DFT results

With HSE06@PBE, we obtain for the (0 0 1) facet of thenardite (Na2O4S) (12.3 Å film) a calculated min. direct gap of 6.647 eV. Calculations on the (10-10) surface of hexagonal-diamond Ge [P63/mmc] (13.8 Å film, hydrogen-capped) with PBEsol+D3 yield an IP of 4.16 eV.